First-principles data

* hexagonal YRh4Ga6 (P-6m2, #187), rhodium-site palladium (Pd(Rh)) (9-fold site), 1 in 12: HSE06 energy of substitution 0.12 eV